Computed values

Task: estimate the r2SCAN result for Na2Mg2NiGa4Al18Ti2O41 (C2/m, #12).
Answer: bulk modulus K 165 GPa

Q: What does r2SCAN give for PbHf6Ta2Sb4S24 (P-31m, #162)?
A: The bulk modulus K is 25 GPa.